DFT-HSE06 predicts that the Ti-C pair (Ti_Hf–C_O) in monoclinic HfO2 (remark: C_O–Ti_Hf(+6) may not be converged; the host may rearrange around C_O(+6); C_O(+6) may not be converged) has an E_b (C_O•••••• + Ti_Hf× → (C_O-Ti_Hf)••••••, energy cost of separating the pair) of 0.86 eV. PBE0 predicts that Al on Zr's site next to Sc on Zr's site in monoclinic ZrO2 (space group P21/c) has an E_b (Al_Zr′ + Sc_Zr′ → (Al_Zr-Sc_Zr)′′, energy cost of separating the pair) of -0.08 eV. PBE0 predicts that the H-Ge pair (H_i–Ge_Al) in alpha-Al2O3 has an E_b (Ge_Al• + H_i• → (Ge_Al-H_i)••, energy cost of separating the pair) of -0.42 eV, an E_b (Ge_Al• + H_i′ → (Ge_Al-H_i)×, energy cost of separating the pair) of 1.40 eV, an E_b (Ge_Al× + H_i′ → (Ge_Al-H_i)′, energy cost of separating the pair) of 1.54 eV and an E_b (Ge_Al′ + H_i′ → (Ge_Al-H_i)′′, energy cost of separating the pair) of 0.78 eV. DFT-r2SCAN gives the Y-W pair (Y_Hf–W_Hf) in HfZrO4 (space group No. 7) (ordered alloy structure) (remark: some electrons of W_Hf–Y_Hf(-4) may be the host's own; some electrons of W_Hf(-3) may be the host's own) an E_b (W_Hf′′′ + Y_Hf′ → (W_Hf-Y_Hf)′′′′, energy cost of separating the pair) of -0.20 eV.